Computed values

PBEsol with the coupling to phonons run on B2CCo2Y (I4/mmm) finished: γ = 9.91 mJ/(mol K²)
PBEsol with the coupling to phonons run on NaCl-type PPa finished: γ = 5.23 mJ/(mol K²)